DFT results

gaseous AcOtBu⁺ (doublet, cation of: tert-butyl acetate) was studied in ωB97X-D3(BJ), where its lowest Hirshfeld spin population on one CH3 group equals 0.00, its highest Hirshfeld spin population on one CH3 group equals 0.09, its lowest Hirshfeld spin population on one C atom that bears no H equals 0.00, its highest Hirshfeld spin population on one C atom that bears no H equals 0.04, its lowest Hirshfeld spin population on one O atom equals 0.03 and its highest Hirshfeld spin population on one O atom equals 0.79.